Simulation summary

Compound  Symmetry  System  Functional  Result
zircon-type lutetium orthovanadate  -  -  r2SCAN meta-GGA  calculated Kane energy of the transition across the least direct gap 0.00 eV
Cs2Ag3I7  Pm  -  r²SCAN+rVV10  calculated Kane energy of the transition across the least direct gap 0.01 eV
potassium tetrabromoplatinate(II) (K₂PtBr₄)  P4/mmm, No. 123  -  r²SCAN+rVV10  calculated Kane energy of the transition across the least direct gap 0.00 eV
MgSnP₂  I4̄2d, No. 122  -  r2SCAN meta-GGA  calculated Kane energy of the transition across the least direct gap 3.58 eV; calculated height of the onset of absorption above the band gap 0.11 eV
Ge₂As₂Te  Cc, No. 9  -  r²SCAN+rVV10  calculated Kane energy of the transition across the least direct gap 0.24 eV; calculated height of the onset of absorption above the band gap 0.56 eV
Li₄TiCuP₃  Imm2, No. 44  -  r²SCAN+rVV10  calculated Kane energy of the transition across the least direct gap 0.17 eV
Li2CeN2  P-3m1  -  r2SCAN meta-GGA  calculated Kane energy of the transition across the least direct gap 0.14 eV; calculated height of the onset of absorption above the band gap 0.32 eV
cesium pyrosulfate (Cs₂S₂O₇)  C2, No. 5  -  r2SCAN meta-GGA  calculated Kane energy of the transition across the least direct gap 0.00 eV
niobium oxide dichloride (NbOCl₂)  Fddd, No. 70  gap: HSE06, wavelength: 420, thickness: 500  r²SCAN+rVV10  calculated Kane energy of the transition across the least direct gap 0.01 eV
CuSe3Br  Pmna  -  r²SCAN+rVV10  calculated Kane energy of the transition across the least direct gap 0.00 eV
NaInTe₂  I4/mcm, No. 140  -  r²SCAN+rVV10  calculated Kane energy of the transition across the least direct gap 0.00 eV
ordered Ga₀.₅Al₀.₅Sb  R3m, No. 160  -  r²SCAN+rVV10  calculated Kane energy of the transition across the least direct gap 8.76 eV; calculated height of the onset of absorption above the band gap 0.17 eV
AuSbO₄  Cmmm, No. 65  -  r²SCAN+rVV10  calculated Kane energy of the transition across the least direct gap 0.00 eV
silver ditungstate (Ag₂W₂O₇)  P1̄, No. 2  -  r2SCAN meta-GGA  calculated Kane energy of the transition across the least direct gap 0.00 eV
Lu₂CI₂  P3̄m1, No. 164  -  r²SCAN+D4  calculated Kane energy of the transition across the least direct gap 1.61 eV; calculated height of the onset of absorption above the band gap 0.65 eV
KHgScS₃  P2₁/m, No. 11  gap: HSE06, wavelength: 589, thickness: 500  r²SCAN+rVV10  calculated Kane energy of the transition across the least direct gap 0.00 eV